Simulation summary

Formula; Symmetry; Case; Method; Remark; Result
Sr2Zn3SnGe4; P-4m2, tetragonal; neutral Ge on the Zn site (5-fold site), 30-atom supercell; LDA; -; N(E) within ~0.4 eV of EF 0.276 states/eV per atom
Ba3ZnN2O; P4/mmm, tetragonal; (1 1 0) surface plane, 8.6-Å-thick slab; HSE06; -; surface energy σ 0.4 J m-2
WOF3; Cmcm; sheet, 2 layers; r²SCAN+rVV10; -; N(E) within ~0.2 eV of EF 0.745 states/eV per atom
Zr2Ni2Ag; P4/mbm, tetragonal; -; SevenNet-l3i5 (machine-learned potential); -; V/N 17 Å³/atom
PbN3Br; Pnma, orthorhombic; (0 1 0) surface plane, 6.3-Å-thick slab; r²SCAN+rVV10; -; E_vac − E_CBM 3.6 eV
Li2CaHfF8; I-4; neutral F vacancy (next to 1 Li), 24-atom cell, from the pure elements; vdW-DF; doubtful: it includes the strain energy of another functional's geometry; formation energy E_f 7.0 eV
Ag2Zn2TeO6; C2/m, monoclinic; (0 1 0) surface plane, 4.6-Å-thick slab; N12-SX; -; calculated E_gap 2.5 eV
CaZrP; P4/nmm, tetragonal; (1 0 0) surface plane, 14.4-Å-thick slab; PBEsol; -; N(E) within ~0.2 eV of EF 0.665 states/eV per atom
TiTa2V3C3; P3m1, trigonal; vanadium-site Fe (site 1 of 3), on 1 of 12 sublattice sites; PET-OMat-S (machine-learned potential); -; ΔE_sub 0.9 eV
Sc5Sb4Te; I4/m, tetragonal; -; GAM; doubtful: it includes the strain energy of another functional's geometry; E_form -0.5 eV per atom
Fe2AlSi; Pm-3m, cubic; neutral Si vacancy (site 2 of 2), 32-atom supercell; vdW-DF2; -; "N(E) within ~0.4 eV of EF 0.757 states/eV per atom; spin polarization ratio near the Fermi energy -41.28 %; net μ_spin per cell 6.674 μ_B; largest single-site spin moment (m_max) 0.820 μ_B"
CoSe; P-3m1, trigonal; -; rVV10; -; N(E) within ~0.4 eV of EF 1.065 states/eV per atom
Pt2Ni2Cu2Al9; P3m1, trigonal; -; r2SCAN; -; "lattice parameter along the a axis 4.133 angstrom; unit cell dimension c 14.97 angstrom"
ordered In0.6Ga0.4As; C2, monoclinic; -; r2SCAN; -; calculated lowest direct band-gap energy E_dir 0.357 eV
SnZrGe2O7; C2, monoclinic; neutral native Sn interstitial, 33-atom host supercell, chemical potentials taken from the elemental phases; PBEsol; -; formation energy E_f 3.1 eV
InGa2Al3P6; C2, monoclinic; (1 0 0) surface plane, 11.7-Å-thick slab; r²SCAN+D4; -; ionization potential (IP) 5.8 eV
HfCoSi; Pnma, orthorhombic; neutral Hf on the Co site, 24-atom host supercell, chemical potentials taken from the elemental phases; HSE06; doubtful: it includes the strain energy of another functional's geometry; formation energy E_f 2.3 eV
MgSnSi2O6; R3, rhombohedral; atomically thin sheet, N = 3 layers; r²SCAN+D3(BJ); doubtful; ionization potential (IP) 2.8 eV
Li2SrSnSe4; I-42m, tetragonal; (1 0 0) surface plane, 10.5-Å-thick slab; r2SCAN; -; ionization potential (IP) 6.5 eV
KYSiS4; P21, monoclinic; Y-site Zr, on 1 of 4 sublattice sites; PBEsol; -; ΔE_sub 2.1 eV
MgTi3Co4; R-3m, rhombohedral; -; r2SCAN; doubtful; "N(E) within ~0.4 eV of EF 0.379 states/eV per atom; spin polarization ratio near the Fermi energy 66.47 %; largest single-site spin moment (m_max) 1.179 μ_B"
ordered RbKCdSn0.5Si0.5; Amm2, orthorhombic; -; PBEsol; -; "polycrystalline transverse sound velocity 1.485 km s⁻¹; Debye temperature from elastic wave velocities 149.1 K"
NaCl-type NpTe; -; -; BEEF-vdW; -; "N(E) within ~0.4 eV of EF 2.600 states/eV per atom; spin polarization ratio near the Fermi energy 85.66 %; largest single-site spin moment (m_max) 4.217 μ_B"
PbPdO2; Imma, orthorhombic; Pd-site Ni, on 1 of 8 sublattice sites; r²SCAN+rVV10; -; N(E) within ~0.4 eV of EF 0.076 states/eV per atom